{"compound": "YSi/CdSe(0001) interface", "method": "DFT (r2SCAN)", "specific interface energy γ_i [J m-2]": -1.05}
{"compound": "W/GaAs(100) interface", "method": "DFT (r2SCAN)", "specific interface energy γ_i [J m-2]": 2.08}
{"compound": "Ti5Si3 on In2AsP(001)", "method": "DFT (r2SCAN)", "specific interface energy γ_i [J m-2]": 0.0365}
{"compound": "Cr/Ge(111) interface", "method": "DFT (r2SCAN)", "specific interface energy γ_i [J m-2]": 1.23}
{"compound": "RhSi/CdS(10-10) interface", "method": "DFT (r2SCAN)", "specific interface energy γ_i [J m-2]": 1.26}
{"compound": "Mo3Si on BP(001)", "method": "DFT (r2SCAN)", "specific interface energy γ_i [J m-2]": 2.02}
{"compound": "Ir/BP(001) interface", "method": "DFT (r2SCAN)", "specific interface energy γ_i [J m-2]": 1.03}
{"compound": "Mo3Si on SiGe(110)", "method": "DFT (r2SCAN)", "specific interface energy γ_i [J m-2]": 1.38}
{"compound": "Hf/GaAs(110) interface", "method": "DFT (r2SCAN)", "specific interface energy γ_i [J m-2]": -0.407}
{"compound": "GdSi/CdS(0001) interface", "method": "DFT (r2SCAN)", "specific interface energy γ_i [J m-2]": -1.42}
{"compound": "Lu3Si5/Cd2SeTe(110) interface", "method": "DFT (r2SCAN)", "specific interface energy γ_i [J m-2]": -0.219}
{"compound": "Hf3Si2/Ge(111) interface", "method": "DFT (r2SCAN)", "specific interface energy γ_i [J m-2]": 0.335}
{"compound": "Mo/BeTe(110) interface", "method": "DFT (r2SCAN)", "specific interface energy γ_i [J m-2]": 1.68}
{"compound": "Ho/SiGe(100) interface", "method": "DFT (r2SCAN)", "specific interface energy γ_i [J m-2]": -2.57}
{"compound": "NbSi2/Ge(100) interface", "method": "DFT (r2SCAN)", "specific interface energy γ_i [J m-2]": 1.51}
{"compound": "Ti3SiC2/Si(110) interface", "method": "DFT (r2SCAN)", "specific interface energy γ_i [J m-2]": 0.887}